Simulation summary

* tetragonal TbRh₂B₂C in I4/mmm, No. 139, (100) facet, 7.5 Å film: PBEsol work function 4.40 eV
* Sc4Ge2O in I4/mmm, (100) surface, 8.3 Å film: r²SCAN work function 3.22 eV
* (11-20) AuCrTe<sub>2</sub> surface in No. 166, slab thickness = 9.9 Å: HSE12s (remark: doubtful: this k-mesh is coarse for a metal) work function 5.61 eV
* PdPtGe in P4/nmm, (100) surface, 5.7 Å film: r²SCAN work function 4.84 eV
* Na3CrO4 in I-42m, (100) surface, 10.0 Å film: r2SCAN+rVV10 work function 3.26 eV
* (110) Pt<sub>3</sub>AuZn<sub>2</sub> surface in No. 123, slab thickness = 10.1 Å: r2SCAN+SOC work function 5.01 eV
* (100) Sc<sub>2</sub>Zn<sub>2</sub>Sn surface in No. 127, slab thickness = 13.6 Å: HSE06 work function 3.48 eV
* (110) Ag<sub>8</sub>Sb surface in No. 139, slab thickness = 12.3 Å: WC work function 4.12 eV
* (100) V<sub>3</sub>B<sub>2</sub> surface in No. 127, slab thickness = 11.4 Å: r²SCAN work function 4.09 eV
* Ti in R-3m, (11-20) surface, 4.3 Å film: LDA work function 3.30 eV; vs measured: Ti (P63/mmc): work function = 4.33 eV (approximate)
* MoNiB<sub>2</sub>, (001) film, thickness ≈ 13 Å, indices referred to the ordered cell: vdW-DF work function 4.18 eV
* VCl<sub>3</sub> in No. 162, sheet, 1-layer: PBEsol work function 5.70 eV
* trigonal BaPdSbO₆ in P312, No. 149, (112̄0) facet, 7.9 Å film: mBEEF work function 7.04 eV
* Rh3Pt in I4/mmm, (100) surface, 7.6 Å film: PBEsol work function 5.38 eV
* V3Cr5 in P4/mmm, (110) surface, 8.1 Å film: LDA work function 4.68 eV
* (111) Mg<sub>3</sub>Ga surface in No. 221, slab thickness = 12.4 Å: HSE06 work function 3.79 eV
* WIrRh, (010) film, approximately 9 Å thick, indexed in the ordered unit cell, with Ni on the outermost Ir sites: r²SCAN work function 4.82 eV
* (001) Zr<sub>2</sub>ZnN surface in No. 63, slab thickness = 8.8 Å: HISS work function 3.47 eV
* (11-20) Pt<sub>2</sub>Zn<sub>4</sub>AlSi surface in No. 187, slab thickness = 4.2 Å: HSE06 work function 4.49 eV
* (010) Pt<sub>5</sub>Pd<sub>4</sub> surface in No. 71, slab thickness = 16.5 Å: rMS-RPBEl work function 4.96 eV
* Cs2NaScH6, (110) film, about 9 Å thick, with I for the outermost H: mBEEF work function 3.17 eV
* wolframite-type FeMoO₄ in P2/c, No. 13, (001) facet, 9.8 Å film: PBEsol work function 5.86 eV
* (010) Co<sub>5</sub>Pt<sub>6</sub>Cu surface in No. 65, slab thickness = 11.4 Å: PBEsol work function 5.27 eV
* Ta7Se12 in C2/m, sheet, 1 layer: rVV10 work function 5.43 eV
* SrPdIn4 in P21/m, (100) surface, 4.4 Å film: PBEsol work function 3.71 eV
* (10-11) PdAu<sub>2</sub> surface in No. 166, slab thickness = 6.1 Å: PBEsol work function 5.18 eV
* FePt2 in P63/mmc, (10-10) surface, 14.9 Å film: PBEsol work function 4.69 eV
* (100) CeCuOTe surface in No. 129, slab thickness = 8.1 Å: PBEsol work function 2.53 eV
* (100) Ba<sub>2</sub>Mg<sub>6</sub>In surface in No. 12, slab thickness = 21.2 Å: HISS work function 2.59 eV
* BiInSb2Te6, Br substituting for Te (next to 1 In and 2 Sb) in a sheet, 1 in 12: LDA (remark: doubtful) work function 4.69 eV
* Ta2MoS5Se in Cm, sheet, 2 layers: MS1 (remark: doubtful) work function 5.93 eV
* (101) Ti<sub>4</sub>Fe<sub>5</sub>Ga surface in No. 123, slab thickness = 8.6 Å: r²SCAN (remark: doubtful) work function 3.82 eV